Calculated properties

r2SCAN run on MgPd5Au6 in #65 finished: worst-axis ρ0λ = 16.8 ×10⁻¹⁶ Ω m²
r2SCAN run on LaPd2SnP in #129 finished: worst-axis ρ0λ = 25.1 ×10⁻¹⁶ Ω m²